We ran r2SCAN+rVV10 on rhombohedral Au<sub>2</sub>HfS<sub>3</sub> (space group No. 166) and found that its heat of formation is -0.64 eV/atom. When monoclinic SrLa<sub>2</sub>NiTe<sub>5</sub> (space group No. 8) is calculated with DFT (r2SCAN), the heat of formation is -1.44 eV/atom. We ran DFT (r2SCAN) on monoclinic Y<sub>4</sub>B<sub>3</sub> (space group No. 14) and found that its heat of formation is -0.38 eV/atom. When triclinic NiGaO<sub>3</sub> (space group No. 2) is calculated with r2SCAN+U, the heat of formation is -1.51 eV/atom. We ran DFT (r2SCAN) on cubic Co<sub>7</sub>Ni (space group No. 225) and found that its heat of formation is 0.01 eV/atom. We ran DFT (r2SCAN) on orthorhombic CaBiGaB<sub>2</sub>O<sub>7</sub> (space group No. 35) and found that its heat of formation is -2.42 eV/atom. When VMoCoAgZnSi (space group P1) is calculated with DFT (r2SCAN), the heat of formation is -0.23 eV/atom. When triclinic GaNbWO<sub>6</sub> (space group No. 2) is calculated with DFT (r2SCAN), the heat of formation is -2.37 eV/atom. When monoclinic Ba<sub>2</sub>BiCoO<sub>5</sub> (space group No. 14) is calculated with r2SCAN+U, the heat of formation is -2.09 eV/atom. We ran DFT (r2SCAN) on trigonal ScGaO (space group No. 147) and found that its heat of formation is -2.29 eV/atom. When CaGeO3 (space group I41/a) is calculated with DFT (r2SCAN), the heat of formation is -2.54 eV/atom. In experiments on CaGeO3 (triclinic, P-1), the formation enthalpy is -1285.3 kJ/mol (298 K). When trigonal Mg<sub>2</sub>PdF<sub>6</sub> (space group No. 162) is calculated with DFT (r2SCAN), the heat of formation is -2.99 eV/atom. We ran DFT (r2SCAN) on tetragonal Ca<sub>2</sub>AlVO<sub>6</sub> (space group No. 88) and found that its heat of formation is -3.15 eV/atom. When orthorhombic YCo<sub>2</sub>Cu<sub>3</sub> (space group No. 65) is calculated with DFT-PBEsol, the heat of formation is -0.10 eV/atom. When YBiIrO5 (space group P4/nmm) is calculated with r2SCAN+rVV10, the heat of formation is -1.82 eV/atom. When triclinic Nb<sub>2</sub>O<sub>4</sub>(SeO<sub>3</sub>) (space group No. 2) (spin-unpolarized) is calculated with r2SCAN+rVV10, the heat of formation is -2.23 eV/atom.